Calculated properties

According to HSE, N_O in a-InGaZnO4 (cooling rate 270 K/ps) (remark: a learned potential made the glass; not checked against measurements, and a related check on crystals missed) has a standard deviation over sites of the transition level (+1/-1) of 0.30 eV and a standard deviation over sites of the transition level above valence band (+1/-1) of 0.28 eV.